Computed values

Ag2MgGeTe4 in #82 by r2SCAN+rVV10 => incompressibility 44 GPa
K2Ba2TeO6 in #15 by r2SCAN0 => magnetization M 0.00 Bohr magnetons per atom
Li3Ba2NbP4 in #164 by hybrid DFT (HSE06) => calculated bandgap 0.67 eV
SrYAlTiO6 in #7 by MS2 => formation energy per atom -3.33 eV per atom
Hf2Nb in #164 by DFT (r2SCAN) => incompressibility 123 GPa
Pb7Sb2F20 in #12 by r2SCAN+rVV10 => mass density 7.33 g cm⁻³, energy relative to the most stable decomposition products 23 meV/atom, atomization energy per atom 4.11 eV per atom
zircon-type scandium orthophosphate, temperature: 300 by hybrid DFT (HSE06) => c-axis lattice thermal conductivity at 300 K from the Boltzmann transport equation with HSE06 19.77 W/m-K
K4In3AlP4 in #6 by G0W0 with spin-orbit coupling => calculated bandgap 1.49 eV
Li3Al2(AsO4)3 in #230 by hybrid DFT (HSE06) => calculated bandgap 5.66 eV
CuBO2 in #122, temperature: 300, grain: 20 by Boltzmann equation in PET-MAD, on a structure that the potential relaxed and DFT didn't => mean lattice thermal conductivity κL at 300 K (BTE, machine learning potential) 9.19 W/m-K, κL along the highest-κL direction (BTE, MLIP, 300 K) 9.90 W/m-K, lowest principal lattice thermal conductivity (LTC) at 300 K from a phonon BTE calculation with a machine learning potential (MLP) 8.83 W/m-K, MLIP-based Boltzmann-transport lattice thermal conductivity anisotropy (highest/lowest direction) at 300 K 1.12, average lattice thermal conductivity without isotope scattering at 300 K from the Boltzmann transport equation with a machine-learned interatomic potential 9.28 W/m-K, average fractional linewidth Γ/ω at T = 300 K from the phonon BTE with an ML potential 2.96 %
BeSn2O5 in #63 by hybrid DFT (HSE06) => formation energy per atom -1.81 eV per atom
PtGaIrSiS2 in #4, gap: own, wavelength: 248, thickness: 500 by DFT (r2SCAN) => calculated EP at the smallest direct gap 1.03 eV
SnO2 (stannic oxide) in #217 by hybrid DFT (HSE06) => calculated bandgap 4.18 eV; vs expt.: SnO2 (P42/mnm): band gap 3.54 eV
CuAu-type MgIn, (112) surface by DFT (r2SCAN) => surface energy γ 0.61 J m⁻²
AlNb4V3O16 in #25 by r2SCAN+U => volume 10.9 Å³ per atom
La3AlCrS7 in #173 by an independent-particle absorption spectrum (r2SCAN, shifted to HSE06's gap) => calculated optical absorption edge minus bandgap 0.02 eV, Δn(589 nm) 1.679, optical constant n at 589 nm 2.18
Sc4In2O9 in P-3c1 by DFT (r2SCAN) => incompressibility 185 GPa
GeB2As4O11 in #5, (10-1) surface by DFT (r2SCAN) => surface energy γ 0.62 J m⁻²
ordered Hf0.75Zr0.25O2 in #111 by DFT-PBEsol => mass density 9.51 g cm⁻³, energy relative to the most stable decomposition products 41 meV/atom
Hf4NH5 in #166 by DFT (r2SCAN) => mass density 12.22 g cm⁻³, energy relative to the most stable decomposition products 21 meV/atom, atomization energy per atom 4.99 eV per atom, density of states at the Fermi level 0.20 per eV per atom
In8Hf2O15 in C2/c, (101) surface by DFT (r2SCAN) => surface energy γ 0.59 J m⁻²
trirutile-type Al2TeO6, gap: G0W0 by r2SCAN with the gap of G0W0@r2SCAN, with independent particles => largest principal static electronic refractive index n(0) 1.84, single-oscillator energy E0 13.1 eV
CsGaSb4 in #62, (103) surface by r2SCAN+rVV10 => surface energy γ 0.55 J m⁻²
Al2CrMoO6 in #164, temperature: 300, grain: 20 by Boltzmann equation in PET-OMat, on a structure that the potential relaxed and DFT didn't => mean lattice thermal conductivity κL at 300 K (BTE, machine learning potential) 37.48 W/m-K, κL along the highest-κL direction (BTE, MLIP, 300 K) 44.59 W/m-K, lowest principal lattice thermal conductivity (LTC) at 300 K from a phonon BTE calculation with a machine learning potential (MLP) 23.28 W/m-K, MLIP-based Boltzmann-transport lattice thermal conductivity anisotropy (highest/lowest direction) at 300 K 1.92, average lattice thermal conductivity without isotope scattering at 300 K from the Boltzmann transport equation with a machine-learned interatomic potential 39.00 W/m-K, average fractional linewidth Γ/ω at T = 300 K from the phonon BTE with an ML potential 0.66 %
PbP in #51 by DFT (r2SCAN) => spin polarization of the current (negative for minority spin) 0.00 %, minimum directional plasma frequency 4.79 eV, maximum directional plasma frequency ωp,max 6.10 eV, product of bulk resistivity and electron mean free path 19.3 10⁻¹⁶ Ω m², (ρλ)_min (best transport axis) 15.6 10⁻¹⁶ Ω m², ρ × λ (worst-case axis) 24.8 10⁻¹⁶ Ω m²
perovskite lanthanum rhodium oxide by r2SCAN with the gap of HSE06, with independent particles => k (film, λ = 193 nm) 1.18, 193 nm refractive index (RI) of the film 2.39
orthorhombic GeS in Pnma by r2SCAN+rVV10 => mass density 4.12 g cm⁻³, energy relative to the most stable decomposition products 20 meV/atom, atomization energy per atom 3.85 eV per atom; vs expt.: density 4.2 g/cm³ (orthorhombic, B16 type), cohesive energy 715 kJ/mol, or 3.71 eV per atom (heats of formation)
TlGdTi2O6 in Pmc21 by DFT (r2SCAN) => G 48 GPa, modulus of elasticity in tension 129 GPa
InZrSe3 in #164 by G0W0@r2SCAN => G0W0 onset of fast impact ionisation for electrons 5.5 eV, calculated G₀W₀ bandgap Eg entering the impact ionisation rates 1.27 eV, hole energy at the onset of rapid impact ionization from G₀W₀ 3.6 eV, G0W0 electron lifetime at 15 eV above the CBM 0.54 fs
CdIn2GeN4 in #62 by DFT (r2SCAN) => r2SCAN-calculated ε_inf 7.12
Ta2V4O9 in #165 by r2SCAN+U => calculated EP at the smallest direct gap 0.00 eV, calculated optical absorption edge minus bandgap 0.05 eV, Δn(589 nm) 0.073, optical constant n at 589 nm 3.06
Cd4In6Sb12Te in #217 by hybrid DFT (HSE06) => calculated Eg (direct) 1.44 eV